Iron at the silicon position (FeSi) in 3C-silicon carbide [F-43m] (3C polytype, charge +2, spin 1, about Td symmetry, nucleus: Fe with 4 C at 1.91 Å, part of the defect and with the most spin) was studied in DFT-HSE06 (remark: transition-metal guests' couplings missed their lab check; may be spin-contaminated; the orbital term is left out, and may be large), where its A_iso(⁵⁷Fe) equals -7.30 MHz and its anisotropic ⁵⁷Fe hyperfine coupling constant b (A∥ = a + 2b) equals 0.00 MHz.
Iron at the silicon position (FeSi) in zinc-blende SiGe (an ordered alloy, charge -1, spin 5/2, about Td symmetry, nucleus: Fe with 4 Ge at 2.43 Å, part of the defect and with the most spin) was studied in PBEsol on HSE06 geometries (remark: transition-metal guests' couplings missed their lab check; the ground state is unsure; the orbital term is left out, and may be large), where its A_iso(⁵⁷Fe) equals -3.11 MHz and its anisotropic ⁵⁷Fe hyperfine coupling constant b (A∥ = a + 2b) equals 0.00 MHz.
Iron at the hafnium position (FeHf) in HfZrO4 (HZO) [Pc] (polar orthorhombic phase, Hf and Zr in alternate (001) planes, charge +1, spin 5/2, about C1 symmetry, nucleus: Fe with 6 O at 1.86 to 2.16 Å, part of the defect and with the most spin) was studied in DD-PBE0 on HSE06 geometries (remark: transition-metal guests' couplings missed their lab check; a lower, rearranged state exists; the orbital term is left out, and may be large), where its A_iso(⁵⁷Fe) equals -11.8 MHz and its anisotropic ⁵⁷Fe hyperfine coupling constant b (A∥ = a + 2b) equals 2.54 MHz.
A defect pair of iron at the gallium position and tin at the gallium position (FeGa–SnGa) in monoclinic gallium(III) oxide (charge +1, spin 5/2, on the Ga site with 6 O at a mean 2.00 Å and the Ga site with 6 O at a mean 2.00 Å, about C1 symmetry, nucleus: Fe with 6 O at 1.93 to 2.18 Å, part of the defect and with the most spin) was studied in DFT-HSE06 (remark: transition-metal guests' couplings missed their lab check; the orbital term is left out, and may be large), where its A_iso(⁵⁷Fe) equals -20.6 MHz and its anisotropic ⁵⁷Fe hyperfine coupling constant b (A∥ = a + 2b) equals 0.10 MHz.